HfTiHg (P4/nmm, tetragonal) by DFT-HSE06 → volume 20.0 A^3/atom